First-principles data

4H-SiC (#186), Be_C defect, 4H, C k site, +4 charge state, off-center Be, resembling a vacancy–interstitial pair / r2SCAN + T-matrix (remark: not checked against measurements; the defect's scattering is probably a little low; a charged defect's resonance can depend on the cell's size) / lowest resonant phonon-scattering frequency, sharp or broad, from the scattering phase shifts: 4.6 THz